Calculated properties

According to DFT (r2SCAN), a (111) slab of antifluorite dicalcium silicide (16.6 Å thick film) has an ionization energy of 2.88 eV.

According to HSE06@PBE, a (100) slab of GaAlN$_{2}$ (space group Pmn2$_{1}$, No. 31) (6.3 Å thick film) has an ionization energy of 6.74 eV.

At the DFT (PBEsol) level, a (11$\bar{2}$0) slab of AlBNSb (space group R3m, No. 160) (6.8 Å thick film) shows an ionization energy of 4.38 eV.

According to DFT (PBE), the (10-10) surface of MgZnSe2 (space group P63mc) (3.6 Å film) has an ionization energy of 5.99 eV.

At the LAK level, a two-dimensional crystal of SnPt$_{2}$S$_{2}$TeSe$_{3}$ (remark: doubtful) shows an ionization energy of 5.92 eV.

According to PW91, a (11$\bar{2}$0) slab of MgZnO$_{2}$ (space group P3m1, No. 156) (8.2 Å thick film) has an ionization energy of 5.74 eV.

According to MS2, a two-dimensional crystal of r-boron nitride (space group R3m, No. 160) (1-layer-thick film) has an ionization energy of 5.89 eV.

At the DFT (PBEsol) level, a (100) slab of zirconium titanate (ZrTiO$_{4}$) (space group Pmn2$_{1}$, No. 31) (7.8 Å thick film) shows an ionization energy of 7.38 eV.

At the DFT (PBE) level, a (110) slab of aluminium tantalate (AlTaO$_{4}$) (space group C2/m, No. 12) (7.2 Å thick film) shows an ionization energy of 7.21 eV.

According to DFT (r2SCAN), the (100) surface of FeTa2O6 (space group P42/mnm) (7.2 Å film) has an ionization energy of 5.29 eV.

According to LAK, a (11$\bar{2}$0) slab of GaInSb$_{2}$ (space group P3m1, No. 156) (4.5 Å thick film) has an ionization energy of 5.17 eV.

According to DFT (PBE), a (110) slab of Ca$_{3}$BN$_{3}$ (space group P4/mmm, No. 123) (5.0 Å thick film) has an ionization energy of 2.44 eV.

According to PBE+D3, the (11-20) surface of Hg2AsI (space group R3m) (6.8 Å film) has an ionization energy of 5.39 eV.

At the WC level, a (111) slab of cubic barium fluoride (3.6 Å thick film) shows an ionization energy of 6.77 eV.

At the DFT (r2SCAN) level, a (11$\bar{2}$0) slab of In$_{2}$Ga$_{2}$AlAs$_{5}$ (space group R3m, No. 160) (6.3 Å thick film) shows an ionization energy of 5.30 eV.

At the DFT (r2SCAN) level, a (110) slab of indium(III) antimonide-I (9.2 Å thick film) shows an ionization energy of 4.79 eV. Experimentally, it has an ionisation energy of 4.77 eV (single crystal, (110) face, 300 K, p-type, 5e14 cm-3, photoelectric emission).

At the DFT (LDA) level, a (11$\bar{2}$0) slab of NaSnN (space group P6$_{3}$mc, No. 186) (8.3 Å thick film) shows an ionization energy of 3.61 eV.

According to DFT (PBEsol), a two-dimensional crystal of lead(II) bromide (PbBr$_{2}$) has an ionization energy of 7.20 eV.

At the hybrid DFT (HSE06) level, a (11$\bar{2}$0) slab of Sc$_{3}$AlN$_{4}$ (space group R$\bar{3}$m, No. 166) (4.7 Å thick film) shows an ionization energy of 3.78 eV.

At the HSEsol level, a (100) slab of MgFeF$_{4}$ (space group Cmmm, No. 65) (10.0 Å thick film) shows an ionization energy of 6.00 eV.

According to PBEsol+D3(BJ), a two-dimensional crystal of BiSbSTe$_{2}$ (space group R3m, No. 160) (3-layer slab) (remark: doubtful) has an ionization energy of 3.92 eV.

At the DFT (PBE) level, a (11$\bar{2}$0) slab of CdHgSSe (space group R3m, No. 160) (8.5 Å thick film) shows an ionization energy of 5.60 eV.

According to DFT (PBEsol), a (110) slab of CdZnTe$_{2}$ (space group I$\bar{4}$2d, No. 122) (6.7 Å thick film) has an ionization energy of 5.25 eV.

According to r2SCAN+D3(BJ), a two-dimensional crystal of Cd$_{2}$I$_{3}$Cl (space group R$\bar{3}$m, No. 166) (3-layer slab) has an ionization energy of 6.63 eV.